formula; case; functional; remark; result
H interstitial near the amorphous HfO₂/amorphous InGa₃Zn₂O₈ interface; amorphous InGa₃Zn₂O₈ layer, 0.9 Å away from interface 1, bonded to 1 oxygen atom(s) when the charge is +1 and 1 when it is -1; HSE06; "one site in one model; a metastable level; the glass itself may hold the carrier; includes a wider rearrangement of the stack; the H stays a proton, with its electrons on the stack's own atoms; this method missed its lab check"; "ε(0/-1) − E_VBM, a-InGa₃Zn₂O₈ 2.80 eV; thermodynamic transition level (0/-1), energy below the conduction band minimum of amorphous InGa₃Zn₂O₈ 0.07 eV; ε(0/-1) − E_VBM, a-HfO₂ 2.26 eV; thermodynamic transition level (0/-1), energy below the conduction band minimum of amorphous HfO₂ 3.29 eV"
CH3C(CH2)CH3 adsorbed on Mo(110); -; detailed balance with unit sticking on optB88-vdW//rev-vdW-DF2; the same calculation in rev-vdW-DF2 missed its lab check on binding energies; "base-10 logarithm of the desorption rate constant in s⁻¹ at 200 °C 1.4; base-10 logarithm of the desorption rate constant in s⁻¹ at 300 °C 4.2; base-10 logarithm of the desorption rate constant in s⁻¹ at 400 °C 6.2"
CO₂ on Si(111) whose top Si atoms each carry one H; molecular adsorption, coverage 0.87 nm⁻²; r2SCAN+rVV10; not checked against measurements; binding energy to the surface (negative if bound) -0.14 eV
clean Ru(0001) surface; reaction CF3C2H4SH → C3H4F3S* + H* (by C-H scission), cell footprint 1.01 nm²; r2SCAN+rVV10; not checked against measurements; ΔE_rxn (separated reactants → adsorbed products, surface annealed) -2.29 eV
an adatom of Y on free-standing monolayer 2H-MoS2; -; r2SCAN+rVV10; "the same atoms are lower as another defect; not checked against measurements"; binding energy of the free neutral atom to the sheet (positive if bound) 2.68 eV
[Cu(C₂H₃N)(H₂O)₃]⁺(aq); "distorted tetrahedral, singlet, ligand bound by 1 N; ligand, in any protonation state: acetonitrile"; B3LYP-D4/C-PCM with no outer waters; -; "Cu-N(ligand) coordination bond length 1.887 angstrom; shortest Cu–O_w bond distance 2.180 angstrom; maximum Cu–O distance to coordinated water 2.187 angstrom"
amorphous Ga-Zn oxide (Ga:Zn = 5:1); "Ga atom (with a share of the trapped electrons; neighbours O at 1.89, 1.98 and 2.05 Å; nearest metal Ga at 2.48 Å; 1.66 Å from the defect) at an O vacancy holding one H (charge -1; as H on metal; the missing O was bonded to 3 Ga; nearest metals Ga at 1.5 Å, Ga at 1.7 Å, Ga at 2.1 Å, Ga at 3.2 Å and Ga at 3.4 Å)"; r2SCAN ΔSCF; "not checked against measurements; a learned potential made the glass; metals trap two of the electrons, and in HSE06 such forms are almost never as stable as charge +1; without the cell's charged background, about 0.2 eV higher per unit of positive charge"; gallium 2p core-level binding energy minus its mean value in the film without defects -0.69 eV
wurtzite-structured AlN(0001) thin film with tungsten-terminated WN(0001) top and bottom electrodes shorted together; 8 cation layers thick, NiAs-type WN strained to match the film, single domain with abrupt interfaces, layers numbered along the polarization direction; r2SCAN+rVV10; not checked against measurements; "mean net Bader charge on the cations of cation layer 1 2.39 e; mean net Bader charge on the cations of cation layer 2 2.40 e; mean net Bader charge on the cations of cation layer 3 2.40 e; mean net Bader charge on the cations of cation layer 4 2.40 e; mean net Bader charge on the cations of cation layer 5 2.40 e; mean net Bader charge on the cations of cation layer 6 2.40 e"
rhodium thermal ALD on a Rh(111) substrate with [Rh(hfac)(CO)₂] as precursor and O₂ and H₂ as first and second co-reactants; doses: 10 Pa for 2 s then 100 Pa for 10 s then 100 Pa for 10 s, with 5 s purges, hfac: hexafluoroacetylacetonate; a mean-field microkinetic model on rev-vdW-DF2 (worse than guessing on published processes); "this model missed its lab check; depends on steps whose barriers are unknown; the model has no sink for the precursor's carbon, so any that stays limits growth; self-limited growth"; "net Rh growth per cycle at 100 °C 0.46 atoms/nm²; net Rh growth per cycle at 200 °C 3.2 atoms/nm²; net Rh growth per cycle at 300 °C 3.6 atoms/nm²; net Rh growth per cycle at 400 °C 4.0 atoms/nm²"
a single Ti adatom on Cu(100); -; r2SCAN+rVV10; -; "d_TS(ad–Cu), shortest, lowest-barrier hop 2.38 angstrom; adatom z coordinate at the saddle point of the easiest hop, with the clean surface's topmost atom at z = 0 1.85 angstrom; net Bader charge at the saddle point of the lowest-energy hopping path 0.91 e; adatom local spin magnetic moment, magnitude, by Hirshfeld analysis at the saddle of the minimum-barrier hop 1.96 Bohr magnetons"
reorganized amorphous Al₂O₃ surface with F after removal of 3.6 O/nm² and addition of 2 F in place of each; reaction O(surface) + 2 HF(g) → 2 F(surface) + H2O(g), simulation cell with a 1.11 nm² cross-section parallel to the surface; r2SCAN+rVV10; "not checked against measurements; a rebuilt layer, which a real surface needn't reach; one patch of a glass that a learned potential made"; "mean reaction energy between zero coverage and this coverage -1.61 eV; average reaction energy from 2.7 per nm² to this coverage -1.31 eV"
InGaZnO₄ in a low-density amorphous state at 5.53 g/cm³; In atom (bonded to 5 O at 2.06 to 2.43 Å), sample 6, generated by quenching, no defect introduced; LAK on r2SCAN geometries; "such values missed their lab check, which had only other elements; a learned potential made the glass"; ¹¹⁵In NQCC (C_Q) -248 MHz